Calculated properties

- AlH(CH3)F adsorbed on Al/Ru-terminated RuAl(110): rev-vdW-DF2 (remark: some starts fell apart, so it may be short-lived) zero-point energy change on adsorption 0.02 eV, net Bader charge on the adsorbate 0.09 e, work function change on adsorption (one adsorbate per 1.01 nm²) 0.02 eV, highest harmonic wavenumber of the adsorbate 3017 cm-1